Simulation summary

Task: estimate the HSE06-D3(BJ)//r2SCAN+rVV10 result for the reaction O-H* + SiH(NMe2)3 → O-SiH(NMe2)2* + HNMe2 (first ligand exchange) on hydroxylated wurtzite ZnO(0001) with 5.6×10¹⁴ cm⁻² bridging OH groups (lateral cell area of 1.08 nm²) (remark: not checked against measurements; the polar slab has an unscreened field).
Answer: adsorption energy prior to reaction, negative for binding -1.36 eV, E_rxn (separated products vs. separated reactants) -0.12 eV, energy of reaction from isolated reactants to isolated products, at the best site identified -1.45 eV, reaction energy excluding product desorption (separated reactants to adsorbed products) -0.81 eV and ΔE_des of the gaseous product 0.69 eV

Q: What does LAK give for HfAu3 (space group Pmmn) (r²SCAN meta-GGA geometry, axes labelled b, c, a from longest to shortest)?
A: The specific Sharvin conductance, (111) plane is 0.516 ×10¹⁵ S/m².

Q: What does rev-vdW-DF2 give for one Ni atom replacing one Si atom 4.4 Å under the Si-terminated (112) face of WSi2 in its tetragonal form?
A: The Ni z-coordinate relative to the top atoms of the clean slab (positive towards vacuum) is -4.36 Å, the off-centre displacement of the nickel atom is 0.07 Å, the closest nickel–silicon contact distance is 2.49 Å, the closest nickel–tungsten contact distance is 2.64 Å, the Bader effective charge of Ni is -0.30 e and the maximum host-atom displacement is 0.45 Å.

Q: What does rev-vdW-DF2//r2SCAN+rVV10 give for the reaction GeH4(g) → GeH3* + H* (dissociative adsorption) at the two atoms of one dimer (bare Si and bare Si) on clean Ge(001)-2×1, with its top layer of Si (2.56 nm² cell) (remark: r2SCAN+rVV10 missed its lab check on barriers)?
A: The activation barrier relative to the adsorbed state is 0.34 eV, the saddle-point energy relative to the separated reactants is -0.04 eV, the activation energy of the reverse reaction is 2.06 eV and the energetic span δE, max(E_j − E_i) with state j after state i is 0.34 eV.

Task: estimate the PBEsol on rescaled r2SCAN geometries (VASP) result for Ca on In's site at the intrinsic stacking fault on (111) in InP (space group F-43m) (charge state -1) (remark: not checked against measurements; uncertain by about 0.005 eV from the potential step across the fault).
Answer: dopant segregation energy at the site closest to the fault plane, taken from the side of the polar fault with the lower dopant energy, negative values meaning segregation is favored -0.060 eV

Q: What does r2SCAN meta-GGA give for a Zn atom (bonded to 4 O; 2.99 Å from the defect) at interstitial H (charge -1; as a hydroxyl; nearest metals Zn at 2.3 Å, Zn at 2.5 Å, In at 2.8 Å, In at 2.8 Å and Zn at 2.9 Å) in amorphous In-Ga-Zn oxide (In:Ga:Zn = 3:1:2) (remark: such values missed their lab check; a learned potential made the glass; it may ionize in a larger cell; metals trap two of the electrons, and in HSE06 such forms are almost never as stable as charge +1)?
A: The ⁶⁷Zn NMR quadrupolar coupling parameter C_Q is -9.3 MHz and the EFG asymmetry parameter η is 0.30.

Q: What does ωB97X-D3(BJ) give for gaseous GaH2(NH2)⁻ (doublet, anion of: amidodihydridogallium) (remark: the ion is at best metastable)?
A: The Hirshfeld charge of the gallium atom is -0.19 e, the Hirshfeld net atomic charge of each hydrogen atom bonded only to the central gallium atom is -0.22 e, the net Hirshfeld charge on the amido (NH2) group is -0.37 e, the Hirshfeld atomic spin population of gallium is 0.78, the Hirshfeld spin population ρ_spin of each single-atom H substituent on the central Ga is 0.06 and the Hirshfeld spin population on the NH2 ligand is 0.10.

Q: What does r2SCAN-D4//PBE0-D3(BJ) give for the gas-phase reaction Cu(NEtMe) → CuH + MeN=CHMe (remark: not checked against measurements)?
A: The enthalpy of activation at 298 K (one step) is 134.3 kJ/mol.

Q: What does PBEsol on HSE06 geometries give for F on O's site next to a vacancy of Si in α-quartz SiO2 (space group P3221) (charge 0, spin 1/2, about C1 symmetry, nucleus: Si with 4 O at 1.61 to 1.65 Å, 1.65 Å from the atom with the most spin)?
A: The atomic spin population (Voronoi partitioning) is -0.003 electrons.

Q: What does ωB97X-D3(BJ) give for the TS for gas-phase activation of NH3 by Ni(PF3)3 via oxidative addition to form NiH(NH2)(PF3)3 (S = 1 pathway)?
A: The magnitude of the imaginary vibrational frequency is 1324 cm⁻¹, the phosphorus–hydrogen interatomic distance for the additional bond joining the reactants is 2.94 Å, the order of the additional phosphorus-hydrogen bond between the two reacting species from Mayer analysis is 0.13, the overall charge on the first reactant's atoms by Hirshfeld (stockholder) partitioning is 0.07 e and the total spin population on the atoms of the first reactant is 1.27.

Task: estimate the PBEsol on rescaled r2SCAN geometries result for N trapped at a vacancy of Au in AuAl2 (space group Fm-3m) (N at a site neighboring 4 Al) (remark: not checked against measurements).
Answer: binding energy E_b between the vacancy and the N interstitial (zero-point vibrations omitted, positive if binding is favourable) 2.21 eV and vacancy trap binding energy for the nitrogen interstitial (attraction positive, r2SCAN ZPVE included) 2.21 eV

Task: estimate the rev-vdW-DF2//r2SCAN+rVV10 result for CH4 adsorbed on hydroxylated β-Ga2O3(010), with 5.8 terminal OH and 5.8 bridging OH per nm² (coverage 0.73 per nm², intact) (remark: not checked against measurements).
Answer: adsorption energy, negative when adsorption is favourable -0.19 eV

Q: What does ωB97M(2)//PBE0-D3(BJ) give for the gas-phase reaction TaF4(NEtMe) → TaF4(NHMe) + C2H4 (remark: not checked against measurements)?
A: The ΔH_rxn at 298 K is 80.5 kJ/mol.

Task: estimate the r2SCAN+rVV10 result for single Ta atom on freestanding pristine monolayer GaS (remark: not checked against measurements; a lower state that displaces an atom of the sheet isn't counted).
Answer: out-of-plane migration barrier through the layer, starting at the deepest site 1.41 eV

Task: estimate the rev-vdW-DF2 result for the solid phase of Re(CO)5Br (molecular solid, orthorhombic Pnma, 4 formula units per unit cell) (remark: this method missed its lab check on differences between like compounds).
Answer: ΔZPVE (solid → vapor) -2.9 kJ/mol

Task: estimate the r2SCAN+rVV10//rev-vdW-DF2 result for CH3NH2 adsorbed on Al-terminated RuAl(100) (remark: the same calculation in rev-vdW-DF2 missed its lab check; the program warned about an electronic state).
Answer: surface binding energy of the adsorbate, E_b (negative if bound) -1.20 eV and E_f [CH4(g)/NH3(g)/H2(g) reference] -0.06 eV